Formula & Space group & System & Functional & Remark & Result & measured \\
\hline
monoclinic SnH₂F₂ & P2₁ & indium incorporated on the tin sublattice (In_Sn), 1 out of 6 & rVV10 & doubtful: differences from other cells or methods may come from unequal k-meshes, smearings or other settings & largest spin moment on one atom 0.191 μB & - \\
monoclinic Cu₂LaF₆(010) surface & C2/m & t_film = 8.1 Å & HISS & - & largest spin moment on one atom 0.839 μB & - \\
tetragonal AmOCl(101) surface & P4/nmm & t_film = 13.6 Å & DFT-PBEsol & - & largest spin moment on one atom 5.367 μB & - \\
orthorhombic Co₂CuSrF₈(100) surface & Cmmm & t_film = 10.2 Å & r2SCAN+rVV10 & - & largest spin moment on one atom 2.729 μB & - \\
UPS & P4/nmm & - & hybrid DFT (HSE06) & - & largest spin moment on one atom 2.027 μB & ordered moment = 1.6 μB (ZrSiS type, for U) \\
rhombohedral CrY₃Mg₂S₈ & R3̄m & - & AK13 & - & largest spin moment on one atom 3.207 μB & - \\
trigonal MoWTa₂S₈ & P3m1 & vanadium incorporated on the tantalum sublattice (site 1 of 2), 1 out of 6 & DFT (r2SCAN) & - & largest spin moment on one atom 1.470 μB & - \\
Fe6Co5Ni & P-3m1 & (10-10) surface, 3.4 Å film & hybrid DFT (HSE06) & doubtful: the result may have an error that comes from the set-up or the analysis & largest spin moment on one atom 3.364 μB & - \\
cubic CmO₂(311) surface & Fm3̄m & t_film = 9.7 Å & PBEsol+SOC & - & largest spin moment on one atom 5.818 μB; largest orbital moment on one atom, in size 0.578 μB & - \\
MnSbS2Cl & Pnma & (010) surface, 5.7 Å film & sX-LDA & not the ground state & largest spin moment on one atom 4.699 μB & - \\
rhombohedral GaCr₃Mg₂S₈ & R3̄m & - & DFT (r2SCAN) & not the ground state & largest spin moment on one atom 2.909 μB & - \\
monoclinic Cr₂Si₂O₇ & C2/m & - & DFT-PBEsol & not the ground state & largest spin moment on one atom 2.551 μB & - \\
La2MnNiO6 & P21/c & - & BEEF-vdW & - & largest spin moment on one atom 2.836 μB & La2MnNiO6 (double perovskite): ordered moment = 3 μB (ceramic, for Mn, neutron diffraction) \\
MgNiP2O7 & C2 & - & PBEsol+SOC & - & largest spin moment on one atom 1.621 μB; largest orbital moment on one atom, in size 0.173 μB & - \\
BaVSnF6 & P1 & - & DFT (r2SCAN) & - & largest spin moment on one atom 2.633 μB & - \\
monoclinic VY₂O₅ & C2/c & - & r2SCAN+D3(BJ) & - & largest spin moment on one atom 0.751 μB & - \\
orthorhombic CuAgF₃(100) surface & Pnma & t_film = 5.5 Å & DFT-PBEsol & doubtful & largest spin moment on one atom 0.000 μB & - \\
hexagonal ZnIn2S4 & P-3m1 & Pb substituting for In (6-fold site), 1 in 12 & r2SCAN+rVV10 & - & largest spin moment on one atom 0.175 μB & - \\
quadruple perovskite Cu₃Fe₄SrO₁₂ & Im3̄ & - & hybrid DFT (HSE06) & doubtful & largest spin moment on one atom 3.689 μB & - \\
orthorhombic TiRb₂F₅(010) surface & Immm & t_film = 6.3 Å & hybrid DFT (HSE06) & - & largest spin moment on one atom 0.764 μB & - \\
rhombohedral MnCaC₂O₆ & R3̄ & bismuth incorporated on the manganese sublattice (Bi_Mn), 1 out of 4 & DFT-PBEsol & - & largest spin moment on one atom 4.468 μB & - \\
tetragonal Co₅ZrHf₄ & P4/mmm & - & r2SCAN+rVV10 & - & largest spin moment on one atom 1.443 μB & - \\
hexagonal MnBaCO₃F₂ & P6₃/m & - & r2SCAN+rVV10 & - & largest spin moment on one atom 4.301 μB & - \\
triclinic Cu₅Sc₅O₁₃ & P1 & - & hybrid DFT (HSE06) & - & largest spin moment on one atom 0.689 μB & - \\